{"compound": "SrRuIrSi2", "space_group": "I-4m2", "system": "Ag substituting for Ru, 1 in 5", "method": "LDA", "remark": "doubtful: it includes the strain energy of another functional's geometry", "energy of substitution [eV]": 1.33}